Calculated properties

crystal, case, functional, remark, result
bare Ni(111), "surface Ni atom (bonded to 9 Ni, and to Cl of the adsorbate; level with the adsorbate-free surface's top heavy atom; one of 7 alike) beside the adsorbed product of the step MoCl5 → MoCl4* + Cl*, coverage 1.20 per nm²", RPBE ΔSCF on r2SCAN+rVV10 geometries, "its lab check passed, but had no case like this; the product may have lower forms; about the mean of a spin-split line", core-level Ni 2p3/2 binding-energy shift (relative to the substrate's own line) -0.44 eV
"bare NiSi(010), in the setting Pnma, whose b is the shortest axis", "surface Ni atom (bonded to 4 Si, and to N of the adsorbate; 0.3 Å above the adsorbate-free surface's top heavy atom) beside reacted Ta(NMe2)5 (split into C8H24N4Ta (on Ni and Si) and C2H6N (on Ni and Si)), coverage 0.44 per nm²", r2SCAN ΔSCF on r2SCAN+rVV10 geometries, "its lab check passed, but had no case like this; the thin slab distorts; the surface is metastable, as it has a lower form; other products may be lower", core-level Ni 2p3/2 binding-energy shift (relative to the substrate's own line) -0.92 eV; initial-state part of the Ni 2p3/2 shift (relative to the substrate's own line) -0.97 eV; final-state (screening) part of the Ni 2p3/2 shift (relative to the substrate's own line) 0.05 eV